Calculated properties

V10Mn [C2/m], (100) surface, 20.6 Å film by GGA-PBEsol → work function 3.92 eV
Ag1 Ga1 S1 Se1 [#7] by PBEsol+D3 (remark: doubtful: it includes the strain energy of another functional's geometry) → energy of mixing from AgGaS2 and AgGaSe2 in the Pna21 structure 1.976 meV/atom
Y3SnTe2 [Immm], I substituting for Te, 25% I by r2SCAN+SOC → density of states within about 0.4 eV of the Fermi level 0.433 states/eV per atom
Al5 Ir1 [#140], neutral V_{Ir} center, 48-site supercell by GGA-PBEsol → density of states within about 0.4 eV of the Fermi level 0.343 states/eV per atom
As1 Ga7 N3 Sb3 [#1] by r²SCAN → energy of mixing from Ga7N3As4 and Ga7N3Sb4 in the R3 structure 13.53 meV/atom
CoNi3 [Imm2] by GGA-PBEsol → density of states within about 0.2 eV of the Fermi level 1.411 states/eV per atom, mean Fermi velocity 2.161 10⁵ m/s, spin polarisation near the Fermi level -77.36 %, shear modulus (Hill average) 98.55 GPa, Young's modulus (Hill average) 259.1 GPa, largest spin moment on one atom 1.740 μB [experiment: CoNi3 (Fm-3m): ordered moment 1.9 μB (for Co, neutron diffraction)]
CsBaIrH6 [F-43m], neutral Ba interstitial, 72-atom cell, from the pure elements by DFT-LDA (remark: doubtful: it includes the strain energy of another functional's geometry) → formation energy 1.47 eV
KLiSO4 [P63], neutral Li vacancy, 42-atom cell, from the pure elements by SCAN+rVV10 (remark: doubtful: it includes the strain energy of another functional's geometry) → formation energy 5.91 eV
O6 Pt1 Sr1 Te1 [#149], neutral Xe_{i} center, 27-site supercell, all Δμ = 0 relative to the elemental phases by DFT-LDA (remark: doubtful: it includes the strain energy of another functional's geometry) → formation energy 4.53 eV
Ag1 In2 Sn1 Sr1 [#107] by HISS → density of states within about 0.4 eV of the Fermi level 0.189 states/eV per atom
Pt1 Se10 Sn2 V2 [#8] by HSE → largest spin moment on one atom 1.847 μB
CuBiSe2 [Pnma] by GGA-PBEsol → bulk modulus 53 GPa